Simulation summary

BaSrAg2Te2F2 [P4mm], Cd on Ag's site | r2SCAN with HSE06 band edges | unpaired-spin count for q = +1: 0.00 | unpaired-spin count for q = 0: 1 | unpaired-spin count for q = -1: 0.00
MgZn4S5 [P3m1], Mg vacancy, site 1a at 0 0 0 | r2SCAN with HSE06 band edges | unpaired-spin count for q = +2: 0.00 | unpaired-spin count for q = +1: 1 | unpaired-spin count for q = 0: 0.00 | unpaired-spin count for q = -1: 1 | unpaired-spin count for q = -2: 0.00